r²SCAN+rVV10 predicts that I41/amd ZrSiO4(100) on P-3m1 La2O3(0001) has a work of separation of 1.85 J/m², a shortest distance across of 2.01 Å and an interface dipole of 1.62 eV.

r²SCAN+rVV10 predicts that P42/mnm Ti2N(110) on Cmcm ZrSi2(001) has a work of separation of 3.82 J/m², a shortest distance across of 2.41 Å and a contact potential of -0.95 eV.

r²SCAN+rVV10 with HSE06 band edges gives P-62m CaAgAs(10-10) on P63/mmc MoS2(0001) a valence offset (film less substrate) of 1.14 eV.

r²SCAN with HSE06 band edges predicts that the TaB–AlN(10-10) interface (remark: this method failed its lab check) has an electron barrier of 2.59 eV and a hole barrier of 3.02 eV.

r²SCAN gives an amorphous SixZr1−xO2 (x = 0.9)/monolayer WS2 gate stack (remark: a learned potential made the glass; this method failed its lab check) an insulator density of 2.468 g/cm³ and an insulator's optical permittivity of 2.275.

HSE06 with spin–orbit coupling gives the GaP/Al0.5625Ga0.4375As0.3125P0.6875 interface, strained to GaAs0.1875P0.8125 (001) an electron barrier from the first layer into the second of -0.218 eV, a hole barrier from the first layer into the second of 0.125 eV, a theoretical first layer's gap of 2.112 eV and a theoretical second layer's gap of 2.020 eV.

a dielectric-dependent hybrid with spin–orbit coupling gives K0.5Ag0.5NbO3/KNbO3 on SrTiO3(001) (remark: this method failed a lab check: barrier for electrons) an electron barrier from the first layer into the second of -0.120 eV.

r²SCAN predicts that the NbSi2–BP(001) interface has an interface energy of 1.92 J/m².

r²SCAN+rVV10 gives Pm-3m FeNi3(110) deposited on Cmcm CaPtO3(110) a shortest distance across of 1.82 Å and an interface dipole of -1.15 eV.

r²SCAN+rVV10 with HSE06 band edges predicts that Pm-3m NiAl(110)/I-42d ZnGeAs2(110) (remark: this method failed a lab check: a barrier's change between two metals on one substrate) has an electron barrier of 0.37 eV and a hole barrier of 0.65 eV.

r²SCAN+rVV10 with HSE06 band edges predicts that P4/nmm HfSiS(001) on C2/m Ca3V2O8(100) (remark: this method failed a lab check: a barrier's change between two metals on one substrate) has an electron barrier of 0.65 eV and a hole barrier of 4.35 eV.

r²SCAN+rVV10 predicts that Sb(0001) on Mo2N(101) (anti-anatase structure) has a work of separation of 1.21 J/m², a work of adhesion (at most twice the metal's surface energy) of 0.60 J/m², a contact angle of 0 degrees and a spacing of 2.25 Å.

r²SCAN+rVV10 predicts that Pmn2_1 Cu2MgSiS4(110) deposited on R-3m La2GeI2(0001) has a work of separation of 0.21 J/m², a shortest distance across of 3.11 Å and an interface dipole of 0.58 eV.

r²SCAN gives the LaRh2–c-BN(001) interface an interface energy of 3.34 J/m².

r²SCAN+rVV10 gives R-3c Ti2O3(0001) on P21/c As2Se3(010) (remark: this method failed a lab check: work of separation) a work of separation of 1.71 J/m².

r²SCAN+rVV10 with HSE06 band edges predicts that a bilayer with TeO2 on top of SnS2 (remark: this method failed a lab check: barrier for holes) has a hole barrier from the lower sheet into the upper of -0.760 eV.